Formula; System; Method; Remark; A_iso(¹⁷O) [MHz]; Principal ¹⁷O hyperfine coupling constant of smallest magnitude [MHz]; ¹⁷O hyperfine principal value (intermediate in magnitude) [MHz]; Largest-magnitude principal component of the oxygen-17 hyperfine interaction [MHz]
amorphous InGaZnO4; "O atom (neighbours Ga at 1.87 Å (which has 3 O), In at 2.12 Å (6 O), In at 2.21 Å (6 O); 3.26 Å from the defect) at an O vacancy holding one H (charge 0; as H on metal; the missing O was bonded to 2 Ga and 1 Zn; nearest metals Zn at 1.8 Å, Ga at 1.9 Å, Ga at 1.9 Å, Zn at 3.2 Å and In at 3.3 Å)"; r²SCAN; "not checked against measurements; a learned potential made the glass; it may ionize in a larger cell; this form is never the stable one in HSE06"; -57.8; -51.4; -51.7; -70.4